Computed values

Within RPBE//rev-vdW-DF2, the reaction cyclo[CH(SiH2)CHCHCHCH]* → (Cp)* + SiH2* on Sc/Si-terminated ScSi(010) (axes c < a < b) (remark: the program warned about an electronic state) is found to have a reaction barrier measured from the adsorbed reactant of 0.27 eV. Within optB88-vdW//rev-vdW-DF2, decomposition of adsorbed Ti(NH2)I2 to adsorbed TiI2 and adsorbed NH2 on N/Ti-terminated TiN(100) (remark: the same calculation in rev-vdW-DF2 missed its lab check) is found to have a reaction barrier measured from the adsorbed reactant of 1.37 eV. Within optB88-vdW//rev-vdW-DF2, the reaction AlH2(acac)* → AlH(acac)* + H* on Al/Ni-terminated NiAl(110) (acac: acetylacetonate) (remark: the same calculation in rev-vdW-DF2 missed its lab check) is found to have a reaction barrier measured from the adsorbed reactant of 0.04 eV and a transition-state energy referenced to the vapour-phase reactant of -1.80 eV. Within r2SCAN+rVV10//rev-vdW-DF2, the reaction Al(acac)* → Al* + acac* on Al/Rh-terminated RhAl(110) (acac: acetylacetonate) (remark: the same calculation in rev-vdW-DF2 missed its lab check; the saddle has no imaginary mode on a rigid slab; the barrier may be too low, as DFT didn't follow the whole path; DFT didn't follow the whole path) is found to have a reaction barrier measured from the adsorbed reactant of 2.49 eV. Within r2SCAN+rVV10//rev-vdW-DF2, the reaction SiFI* → SiF* + I* on Si-terminated tetragonal WSi2(112) (remark: the same calculation in rev-vdW-DF2 missed its lab check; the saddle is mainly another motion than the bond's breaking) is found to have a reaction barrier measured from the adsorbed reactant of 0.09 eV. Within optB88-vdW//rev-vdW-DF2, *BH2OH → *BHOH + *H over Mo(110) (remark: the same calculation in rev-vdW-DF2 missed its lab check) is found to have a reaction barrier measured from the adsorbed reactant of 0.33 eV and a transition-state energy referenced to the vapour-phase reactant of -1.72 eV. Within rev-vdW-DF2, the formation of cyclo[CH2CH2CH2CHCHCH]* and H* from cyclo[CH2CH2CH2CH2CHCH]* on the Si termination of tetragonal MoSi2(112) (remark: this method missed its lab check) is found to have a reaction barrier measured from the adsorbed reactant of 0.79 eV and a transition-state energy referenced to the vapour-phase reactant of -0.49 eV. H loss from SiH4* to give SiH3* and H* on the Si-terminated (111) facet of CoSi2 already carrying 16.1 Si adatoms per nm² (surface cell area 1.12 nm²) was studied in rev-vdW-DF2 (remark: this method missed its lab check on clean surfaces' barriers), where its reaction barrier measured from the adsorbed reactant equals 0.62 eV, its reverse barrier referenced to the products adsorbed separately equals 1.52 eV and its transition-state energy referenced to the vapour-phase reactant equals 0.43 eV. Within r2SCAN+rVV10//rev-vdW-DF2, the reaction CH3C(CH2)C(CH2)(CH3)O* → dmbd* + O* on Ru(10-11) (dmbd: 2,3-dimethylbutadiene) (remark: the same calculation in rev-vdW-DF2 missed its lab check) is found to have a reaction barrier measured from the adsorbed reactant of 0.43 eV. the dissociation of RhCl(CO)* into RhCl* and CO* on the Rh(111) surface precovered with CO at 6.0 nm⁻² (surface cell area 1.01 nm²) was studied in RPBE//rev-vdW-DF2 (remark: only an estimate, as no saddle converged), where its reaction barrier measured from the adsorbed reactant equals 0.86 eV and its ETS(covered) − ETS(clean), both relative to the gas phase equals 0.86 eV. Within rev-vdW-DF2, *CH2CH → *CH2C + *H over Ni(111) (remark: this method missed its lab check) is found to have a reaction barrier measured from the adsorbed reactant of 0.31 eV. the reaction CF3CO* → CF2CO* + F* on Ir(211) was studied in r2SCAN+rVV10//rev-vdW-DF2 (remark: the same calculation in rev-vdW-DF2 missed its lab check), where its reaction barrier measured from the adsorbed reactant equals 1.23 eV. the conversion of cyclo[C(CH3)(SiI3)CHCHCHCH]* to cyclo[C(CH3)(SiI2)CHCHCHCH]* + I* over PtSi(011) (Si-terminated, axes chosen so that b < a < c) was studied in optB88-vdW//rev-vdW-DF2 (remark: the same calculation in rev-vdW-DF2 missed its lab check), where its reaction barrier measured from the adsorbed reactant equals 0.50 eV and its transition-state energy referenced to the vapour-phase reactant equals -1.40 eV. Within r2SCAN+rVV10//rev-vdW-DF2, splitting of chemisorbed CH2CHCHCHCCH into adsorbed CHCHCHCHCCH and a hydrogen adatom on Al-terminated θ-CuAl2(001) (remark: the same calculation in rev-vdW-DF2 missed its lab check) is found to have a reaction barrier measured from the adsorbed reactant of 1.48 eV and a transition-state energy referenced to the vapour-phase reactant of -2.12 eV. Within RPBE//rev-vdW-DF2, the surface reaction SiI2N(C(CH3)(NCH3))(CH3)(ads) → SiIN(C(CH3)(NCH3))(CH3)(ads) + I(ads) on RuSi(110) (CsCl structure type, Ru/Si termination) (remark: the saddle has no imaginary mode on a rigid slab) is found to have a reaction barrier measured from the adsorbed reactant of 0.38 eV. Within r2SCAN+rVV10//rev-vdW-DF2, SiCl3OH(ads) → SiCl3(ads) + OH(ads) on Mo3Si(110) with Si termination (remark: the same calculation in rev-vdW-DF2 missed its lab check; the barrier may be too low, as DFT didn't follow the whole path; DFT didn't follow the whole path) is found to have a reaction barrier measured from the adsorbed reactant of 0.45 eV and a transition-state energy referenced to the vapour-phase reactant of -0.20 eV. Within RPBE//rev-vdW-DF2, the reaction Ti(cyclo[CCHCHCHCH])(N(CH3)2)3* → Ti(N(CH3)2)3* + cyclo[CCHCHCHCH]* on Si-terminated C54-TiSi2(111) (remark: the surface itself rearranges; DFT didn't follow the whole path) is found to have a reaction barrier measured from the adsorbed reactant of 1.11 eV. the reaction Al(N(CH3)2)2(Me-amd)* → Al(N(CH3)2)(Me-amd)* + N(CH3)2* on Al-terminated RuAl(100) (Me-amd: N,N'-dimethylacetamidinate) was studied in rev-vdW-DF2 (remark: this method missed its lab check), where its reaction barrier measured from the adsorbed reactant equals 0.97 eV and its transition-state energy referenced to the vapour-phase reactant equals -1.91 eV. Within RPBE//rev-vdW-DF2, SiCl3CH2CHCH2(ads) → CH2CHCH2(ads) + SiCl3(ads) on NiSi2(111) with Si termination is found to have a reaction barrier measured from the adsorbed reactant of 1.55 eV and a transition-state energy referenced to the vapour-phase reactant of 1.57 eV. Within rev-vdW-DF2, the reaction C2H4* → 2 CH2* on Ni-terminated δ-Ni2Si(100) (axes b < a < c) (remark: this method missed its lab check) is found to have a reaction barrier measured from the adsorbed reactant of 1.78 eV and a transition-state energy referenced to the vapour-phase reactant of 0.43 eV. Within RPBE//rev-vdW-DF2, the Si(CH3)(OH)* fragmentation step giving SiCH3* + OH* on an W(110) slab is found to have a reaction barrier measured from the adsorbed reactant of 0.14 eV. Within optB88-vdW//rev-vdW-DF2, the reaction Ti(CH3CH(CH2)CH3)CpCl2* → Ti(CH3C(CH2)CH3)CpCl2* + H* on Al-terminated Al3Ti(110) (remark: the same calculation in rev-vdW-DF2 missed its lab check; the barrier may be too low, as DFT didn't follow the whole path) is found to have a reaction barrier measured from the adsorbed reactant of 0.66 eV. the reaction acac* → CH3C(O)CHC(CH2)O* + H* on Cu(111) (acac: acetylacetonate) was studied in rev-vdW-DF2 (remark: this method missed its lab check), where its reaction barrier measured from the adsorbed reactant equals 1.16 eV. bond cleavage in MoNBr* yielding MoN* and Br* on the Mo/N-terminated (001) facet of β-phase Mo2N was studied in r2SCAN+rVV10//rev-vdW-DF2 (remark: the same calculation in rev-vdW-DF2 missed its lab check; the saddle has no imaginary mode on a rigid slab), where its reaction barrier measured from the adsorbed reactant equals 0.79 eV.